Computed values

HSE06 predicts that a threefold-coordinated Ga atom with one dangling bond and three N neighbours, near the interface between SiO2 and the polar faces of Al0.25Ga0.75N (0.6 Å into the Al0.25Ga0.75N from interface 1, the metal face, (0001), of Al0.25Ga0.75N against SiO2, total charge 0, reaction: among the atoms of Ga-H + HF, a step that breaks Ga-H and F-H and forms Al-F and H-H) (remark: one path at one site in one model; a more direct path may be much lower; an end point may not be fully relaxed; not checked against measurements) has an E(TS) w.r.t. isolated passivated site (q = 0) + gas-phase HF of -0.35 eV.